orthorhombic RuMn3 [Cmcm] was studied in r2SCAN+DMFT at 600 K with a fixed double counting, where its change in resistivity ρ on lowering the assumed scattering rate from Γ to Γ/10 equals 3 %, its DMFT power factor in the paramagnetic state at 600 K equals 0.0 μW/(cm K²) and its κe(600 K) from paramagnetic DMFT equals 13.8 W/m-K.
Within r2SCAN+DMFT at 600 K with a fixed double counting, tetragonal Co4ZrSc5 [P4/mmm] (double counting: fixed, bands: r2scan, kelvin: 600) is found to have a change in resistivity ρ on lowering the assumed scattering rate from Γ to Γ/10 of 53 %.